Task: estimate the r2SCAN+rVV10 result for the etch step (*Si)2(*SiCl)Si• + SF4(g) → (*Si)2(*SiCl)SiF + SF3(g) (the dangling bond taking F from SF4) on silicon (100)-(2×1) with a single chlorine on each dimer atom (1.18 nm² cell) (remark: not checked against measurements).
Answer: reactant adsorption energy before reaction (negative means binding) -0.43 eV, reaction energy ΔE = E(separated products) − E(separated reactants) -1.64 eV, reaction energy from the separated reactants to the adsorbed products, before desorption -1.88 eV and product desorption energy 0.24 eV

Task: estimate the rev-vdW-DF2//r2SCAN+rVV10 result for the reaction O-H* + Sb(OEt)3 → O-Sb(OEt)2* + EtOH (first ligand exchange) on SiO2(101) surface (α-cristobalite) bearing 4.9 OH/nm² as single silanols (1.63 nm² cell) (remark: not checked against measurements).
Answer: reactant adsorption energy (negative if bound) -1.18 eV, net reaction energy including product desorption, from separated reactants to separated products -0.67 eV, energy of the separated products relative to the separated reactants, at the best site found -0.88 eV, reaction energy from separated reactants to adsorbed products, before desorption -1.45 eV and desorption energy of the gaseous product 0.79 eV

Q: What does r2SCAN+rVV10 give for the reaction BH3(g) → BH2* + H* (dissociative adsorption) at neighbouring atoms of two dimers in one row (bare Ge and bare Ge) on clean Si(001) 2×1 (2.36 nm² cell) (remark: not checked against measurements)?
A: The reactant adsorption energy (negative if bound) is -1.87 eV, the E(product) − E(separated reactants) is -1.14 eV and the ΔE_rxn from the separated reactants to the product, at the most favourable site found is -2.10 eV.

Task: estimate the ωB97M-V//r2SCAN+rVV10 result for the reaction N-H* + HfCl4 → N-HfCl3* + HCl (first ligand exchange) on AlN (10-10) surface, NH2:Al = 1:1 and H:N = 1:1 in the top layer, NH2 on Al and H on N (0.93 nm² cell) (remark: not checked against measurements).
Answer: reactant adsorption energy (negative if bound) -2.40 eV and energy of the separated products relative to the separated reactants, at the best site found -0.68 eV